Simulation summary

[Al(HO2)(H2O)5]²⁺ dissolved in water, octahedral, singlet, ligand bound by 1 O, protonated at O; ligand, in any protonation state: peroxide by B3LYP-D4/C-PCM with no outer waters → highest vibrational wavenumber in the harmonic approximation 3810 cm⁻¹
neutral complex [Co(C4H4O5)(H2O)3] in water, octahedral, quartet, ligand bound by 1 alcohol OH and 2 carboxyl O, protonated at coordinated alcohol O; ligand, in any protonation state: L-malate by B3LYP-D4/C-PCM with no outer waters → highest vibrational wavenumber in the harmonic approximation 3830 cm⁻¹
neutral complex [Cu(C3H2O4)(H2O)3] in water, square pyramidal, doublet, ligand bound by 2 carboxyl O; ligand, in any protonation state: malonate by B3LYP-D4/C-PCM with no outer waters → highest vibrational wavenumber in the harmonic approximation 3839 cm⁻¹
[Ru(NH3)(H2O)5]²⁺ dissolved in water, octahedral, spin multiplicity 1 by B3LYP-D4/C-PCM with no outer waters → highest vibrational wavenumber in the harmonic approximation 3811 cm⁻¹
[Mn(OH)3(H2O)]⁻(aq), distorted tetrahedral, sextet by B3LYP-D4/C-PCM with no outer waters → highest vibrational wavenumber in the harmonic approximation 3828 cm⁻¹
[Fe(C4H5O4)(OH)(H2O)4]⁺(aq), octahedral, sextet, ligand bound by 1 carboxyl O, protonated at carboxyl O; ligand, in any protonation state: succinate by B3LYP-D4/C-PCM with no outer waters → highest vibrational wavenumber in the harmonic approximation 3817 cm⁻¹
aqueous [Fe(C4H3O6)(H2O)3], octahedral, sextet, ligand bound by 1 alcohol O and 2 carboxyl O, protonated at alcohol O; ligand, in any protonation state: L-tartrate by B3LYP-D4/C-PCM with no outer waters → highest vibrational wavenumber in the harmonic approximation 3824 cm⁻¹
neutral complex [Zr(C4H3O6)(OH)(H2O)3] in water, pentagonal bipyramidal, singlet, ligand bound by 1 alcohol O and 2 carboxyl O, protonated at alcohol O; ligand, in any protonation state: L-tartrate by B3LYP-D4/C-PCM with no outer waters → highest vibrational wavenumber in the harmonic approximation 3888 cm⁻¹
neutral complex [MoF5(H2O)] in water, octahedral, S = 1/2 by B3LYP-D4/C-PCM with no outer waters → highest vibrational wavenumber in the harmonic approximation 3766 cm⁻¹
[Co(C2H4NO2)(H2O)4]⁺(aq), octahedral, quartet, ligand bound by 1 O on N and 1 carbonyl O, protonated at amide N; ligand, in any protonation state: acetohydroxamate by B3LYP-D4/C-PCM with no outer waters → highest vibrational wavenumber in the harmonic approximation 3831 cm⁻¹
[Hf(C3H2O4)(H2O)6]²⁺ dissolved in water, square antiprismatic, singlet, ligand bound by 2 carboxyl O; ligand, in any protonation state: malonate by B3LYP-D4/C-PCM with no outer waters → highest vibrational wavenumber in the harmonic approximation 3811 cm⁻¹
Bi(C2H8N2)(H2O)5³⁺ (aq), distorted pentagonal bipyramidal, singlet, ligand bound by 2 amine N; ligand, in any protonation state: ethylenediamine by B3LYP-D4/C-PCM with no outer waters → highest vibrational wavenumber in the harmonic approximation 3828 cm⁻¹
[Zn(NH2OH)(H2O)5]²⁺ dissolved in water, octahedral, singlet, ligand bound by 1 amine N, protonated at O on N; ligand, in any protonation state: hydroxylamine by B3LYP-D4/C-PCM with no outer waters (remark: a structure keeps a stray imaginary mode) → highest vibrational wavenumber in the harmonic approximation 3825 cm⁻¹
[Hf(C6H5O7)(OH)2(H2O)2]⁻(aq), capped octahedral, singlet, ligand bound by 1 alcohol O and 2 carboxyl O, protonated at carboxyl O; ligand, in any protonation state: citrate by B3LYP-D4/C-PCM with no outer waters → highest vibrational wavenumber in the harmonic approximation 3835 cm⁻¹
[SrF(H2O)7]⁺(aq), distorted square antiprismatic, singlet by B3LYP-D4/C-PCM with no outer waters → highest vibrational wavenumber in the harmonic approximation 3849 cm⁻¹
aqueous [Pd(C2H3N3)(OH)(H2O)2]⁺, square planar, singlet, ligand bound by 1 ring N, protonated at ring N; ligand, in any protonation state: 1,2,4-triazole by B3LYP-D4/C-PCM with no outer waters → highest vibrational wavenumber in the harmonic approximation 3788 cm⁻¹
[MoO2(C2O4)2]2- (solvent: water), distorted octahedral, singlet, ligand bound by 4 carboxyl O; ligand, in any protonation state: oxalate by B3LYP-D4/C-PCM with no outer waters → highest vibrational wavenumber in the harmonic approximation 1752 cm⁻¹
neutral complex [Cu(CH2N5)(H2O)] in water, linear, singlet, ligand bound by 1 ring N; ligand, in any protonation state: 5-aminotetrazolate by B3LYP-D4/C-PCM with no outer waters → highest vibrational wavenumber in the harmonic approximation 3799 cm⁻¹
neutral complex [Co(HO2)2(H2O)3] in water, trigonal bipyramidal, quartet, ligand bound by 2 O, protonated at O ×2; ligand, in any protonation state: peroxide by B3LYP-D4/C-PCM with no outer waters → highest vibrational wavenumber in the harmonic approximation 3831 cm⁻¹
Au(H2O)4³⁺ (aq), square-planar configuration, multiplicity 1 by B3LYP-D4/C-PCM with no outer waters → highest vibrational wavenumber in the harmonic approximation 3669 cm⁻¹
RuF(H2O)5³⁺ (aq), octahedral, S = 1 by B3LYP-D4/C-PCM with no outer waters → highest vibrational wavenumber in the harmonic approximation 3735 cm⁻¹
[VO(O2)(H2O)4]⁺(aq), distorted pentagonal bipyramidal, singlet, ligand bound by 2 O; ligand, in any protonation state: peroxide by B3LYP-D4/C-PCM with no outer waters → highest vibrational wavenumber in the harmonic approximation 3827 cm⁻¹
[MoO4]2- (solvent: water), tetrahedral geometry, singlet state by B3LYP-D4/C-PCM with no outer waters → highest vibrational wavenumber in the harmonic approximation 895 cm⁻¹
Fe(C2O4)3³⁻ ion in water solution, distorted octahedral, sextet, ligand bound by 6 carboxyl O; ligand, in any protonation state: oxalate by B3LYP-D4/C-PCM with no outer waters → highest vibrational wavenumber in the harmonic approximation 1712 cm⁻¹